DFT results

We ran DFT-r2SCAN on a freestanding 1.48 nm (11-20) film of Pd2Al3 (space group P-3m1) (number of atomic layers N = 7) (remark: not checked against measurements) and found that its formation energy per atom relative to the parent bulk crystal at 0 K is 0.203 eV per atom and its excess energy per unit nominal surface area at 0 K is 1.51 J/m2.
We ran DFT-HSE06 on Co_{i} migration in HfO2 (space group Pca2_1) (path: the lowest for long-range travel along one line, charge 0) (remark: the supercell may bias an open shell's anisotropy; a loosely converged saddle; not checked against measurements) and found that its strain derivative of the migration barrier for biaxial strain in the (001) plane (tensile positive) is -126 meV/% and its dE_m/dε (uniaxial stress ∥ [100], tensile ε > 0) is -63 meV/%.
We ran r2SCAN with a full core hole on an O atom (neighbours Ga at 1.87 Å (which has 4 O), Ga at 1.94 Å (3 O), In at 2.21 Å (6 O); 3.27 Å from the defect) at an O vacancy (charge 0; the missing O was bonded to 2 In and 2 Ga; nearest metals Ga at 1.5 Å, Ga at 1.7 Å, In at 2.5 Å, In at 2.7 Å and In at 3.6 Å) in amorphous InGaO_x (In/Ga = 3/1) (remark: such values missed their lab check; a learned potential made the glass) and found that its ΔE_onset (O K-edge XAS, relative to the same atom without the defect) is -0.29 eV and its O K-edge XAS centroid shift vs. the same atom in the defect-free structure is 0.06 eV.
We ran r2SCAN+rVV10 on the band of the Ge-H stretch of GeH2 bonded to Ge (one mode per cell) at the reacting site after the step Ge2H6(g) → Ge2H5* + H* (at the two atoms of one dimer (bare Ge and bare Ge)) on clean, 2×1-reconstructed (001) face of silicon (cell area 2.4 nm²) (remark: the product may have lower forms) and found that its harmonic frequency ω is 2062 cm⁻¹, its 0→1 transition wavenumber (Morse oscillator estimate) is 1967 cm⁻¹ and its harmonic frequency of the deuterated isotopologue (D replacing H) is 1467 cm⁻¹.
We ran transition-state theory on HSE06-D3(BJ)//r2SCAN+rVV10 with a ωB97M-V cluster correction on the reaction O-SiMe2Cl* + NH3 → O-SiMe2(NH2)* + HCl (co-reactant's ligand exchange; following O-H* + SiMe2Cl2 → O-SiMe2Cl* + HCl; the grafted Si is bonded to one O of the surface) on OH-terminated α-cristobalite SiO2(101) with 4.9 OH nm⁻² as single silanols (1.63 nm² supercell) (remark: r2SCAN+rVV10 missed its lab check on barriers; a higher saddle may lie on the way; the products lie above the transition state) and found that its log10 of the barrier-crossing rate in s⁻¹ per vacant site from the gas phase at 100 °C and 1 Torr is -3.0, its log10 of the barrier-crossing rate in s⁻¹ per vacant site from the gas phase at 200 °C and 1 Torr is -2.1, its log10 of the barrier-crossing rate in s⁻¹ per vacant site from the gas phase at 300 °C and 1 Torr is -1.6, its log10 of the barrier-crossing rate in s⁻¹ per vacant site from the gas phase at 400 °C and 1 Torr is -1.2, its log10(k/s⁻¹) from the adsorbed state at 100 °C is -0.6 and its log10(k/s⁻¹) from the adsorbed state at 200 °C is 1.9.
When iridium interstitial in amorphous GeSe (average of the lowest-energy sites of the cells) is calculated with DFT-r2SCAN (remark: not checked against measurements; a learned potential made the glass), the (3+/+) charge transition level above the VBM is 0.11 eV and the (+/-) charge transition level above the VBM is 0.53 eV.
When the reaction Sb(CH3)3(g) → Sb(CH3)2* + CH3* (dissociative adsorption; Sb(CH3)2 goes to the P atom and CH3 to the Ga atom) at the two atoms of one dimer (bare Ga and bare P) on clean GaP(001)-2×4 with mixed dimers (2.36 nm² cell) is calculated with transition-state theory on HSE06-D3(BJ)//r2SCAN+rVV10 (remark: r2SCAN+rVV10 missed its lab check on barriers), the log10 of the barrier-crossing rate in s⁻¹ per vacant site from the gas phase at 400 °C and 1 Torr is -1.9, the log10 of the barrier-crossing rate in s⁻¹ per vacant site from the gas phase at 550 °C and 1 Torr is -1.1, the log10 of the barrier-crossing rate in s⁻¹ per vacant site from the gas phase at 700 °C and 1 Torr is -0.5, the log10(k/s⁻¹) from the adsorbed state at 400 °C is 0.7, the log10(k/s⁻¹) from the adsorbed state at 550 °C is 2.8 and the log10(k/s⁻¹) from the adsorbed state at 700 °C is 4.4.
We ran DFT-r2SCAN on a defect pair of a vacant oxygen site and lanthanum replacing zirconium in HfZrO4 (space group Pc) (polar orthorhombic polymorph, (001) planes occupied alternately by hafnium and zirconium, defect of net charge -1 at the oxygen position 2.04 to 2.16 Å from 2 Zr and 2.13 Å from 1 Hf) (remark: such values missed their lab check) and found that its initial-state ΔBE(O 1s) vs. defect-free crystal (single atom at r = 3.7 Å from defect center) is -0.10 eV.
We ran TASK on r2SCAN geometries on Cl_O-doped TiO2 anatase (I41/amd) at 3.12% O-site occupancy (1.8×10^21 cm^-3) (neutral-dopant supercell, cell held at the pristine r2SCAN lattice, mirror-only site symmetry, spin-orbit coupling omitted) (remark: not checked against measurements) and found that its doping-induced shift of the lowest sublevel of the split valence band edge is -0.133 eV, its SW of the lowest VBM sublevel is 33 %, its doping shift ΔEv of the second-lowest-energy component of the split VB edge is -0.026 eV and its Bloch spectral weight of the second level of the split VBM in order of increasing energy is 38 %.
We ran LAK on r2SCAN geometries on Ce-doped In2O3 (Ia-3, 6.25% of In sites substituted, 1.9×10²¹ cm⁻³) (charge-neutral periodic doping, site bonded to 6 oxygen atoms, cell fixed to the undoped r2SCAN lattice, dopant site symmetry 2, no spin-orbit interaction) (remark: the same calculation in HSE06 missed its lab check; another form is close in energy, and other methods may prefer it; dopant states pin the Fermi level, so the carrier count is an estimate) and found that its ΔEBM (pristine host, rigid-band model, equal electron density) is 0.936 eV, its rigid-band electron optical effective mass of the undoped host at equal carrier density is 0.353 mₑ and its bare plasma frequency ωp of the pristine host under rigid-band n-type doping to the same carrier density is 1.54 eV.
We ran HSE06 on r2SCAN geometries on an O atom (bonded to 4 In and 1 Zn; 3.94 Å from the defect) at interstitial H (charge -1; as a hydroxyl; nearest metals In at 2.4 Å, In at 2.7 Å, In at 2.8 Å, Ga at 2.9 Å and In at 3.4 Å) in a-InGaZnO (In:Ga:Zn = 10:1:1) (remark: such values missed their lab check; a learned potential made the glass; the structure isn't a minimum in HSE06; it may ionize in a larger cell; metals trap two of the electrons, and in HSE06 such forms are almost never as stable as charge +1; includes a lasting rearrangement of the glass) and found that its ¹⁷O quadrupolar coupling constant C_Q is -1.00 MHz.
We ran r2SCAN with a full core hole on an O atom (neighbours In at 2.13 Å (which has 6 O), In at 2.19 Å (6 O), In at 2.25 Å (6 O), In at 2.28 Å (6 O)) in amorphous In2O3 (defect-free, quenched sample 7, 1 eV broadening, energy scale calibrated to ZnO's measured peak) (remark: such values missed their lab check; a learned potential made the glass) and found that its oxygen K-edge XAS onset (0.25 Mb cross-section threshold) is 531.43 eV, its O K-edge absorption centroid position in the 528–548 eV window is 538.12 eV, its energy position of peak 1 of 2 in the O K-edge X-ray absorption near-edge structure is 533.3 eV and its hν at the 2nd of 2 O K-edge absorption maxima is 537.9 eV.